Calculated properties

PtGa(21-30) (space group P6_3/mmc)
functional: r²SCAN
work function: 4.51 eV